## amorphous InGaZnO4 with one O atom replaced by N, threefold O site in the pristine host, with Ga at 1.82 Å and In at 2.10 and 2.11 Å
HISS results
remark: a learned potential made the glass; not checked against measurements, and a related check on crystals missed; one site in one model
E_c − ε(1+/1−): 1.24 eV
ε(1+/1−) − E_v: 2.02 eV